| Formula | Space group | System | lab value | Functional | Remark | E_vac − E_CBM [eV] |
|---|---|---|---|---|---|---|
| ZnO (zinc oxide) | I4cm | (110) surface, 13.5 Å thick film | ZnO (P63mc): electron affinity = 4.3 eV | r2SCAN+rVV10 | - | 4.51 |
| BaSiSe3 | C2/m | (001) surface, 21.3 Å thick film | - | HSEsol | - | 2.42 |
| Ga6P5Sb | Cm | (010) surface, 11.7 Å thick film | - | PBEsol | - | 4.35 |
| VZr2Se6 | R-3 | two-dimensional crystal, layer count 1 | - | HSE06+D3(BJ) | doubtful | 5.42 |
| copper molybdate-III | P-1 | (010) surface, 9.7 Å thick film | - | HSE06 | not the ground state | 5.26 |
| LaHBr2 | P63/mmc | two-dimensional crystal, layer count 1 | - | r2SCAN+rVV10 | - | 3.08 |
| Ba4SbBr5 | C2/m | (110) surface, 19.0 Å film | - | r2SCAN+D3(BJ) | - | 2.23 |
| Cd3Se2Te | Imm2 | (010) surface, 6.6 Å thick film | - | EV93 | - | 3.45 |
| scandium aluminate perovskite | Pnma | (100) surface, 10.4 Å thick film | - | WC | - | 3.09 |
| Zn2ZrF8 | C2/m | (001) surface, 12.8 Å film | - | r²SCAN | - | 3.23 |
| Al3PAs2 | Cmc21 | (010) surface, 10.3 Å thick film | - | LDA | - | 3.90 |
| K2OsBr6 (potassium hexabromoosmate) | C2/m | (001) surface, 5.9 Å thick film | - | HSE06 | - | 4.67 |
| laurionite-type BaHOCl | - | (010) surface, 9.5 Å thick film | - | HSE12 | - | 0.88 |
| BeNaSb | P63/mmc | (11-20) surface, 4.1 Å thick film | - | HSE06 | - | 2.50 |
| Lu2Ba3O6 | I4/mmm | (101) surface, 4.2 Å thick film | - | HISS+SOC | - | 1.17 |
| ScSe2 | P-1 | sheet, 1 layer | - | HISS+SOC | - | 4.04 |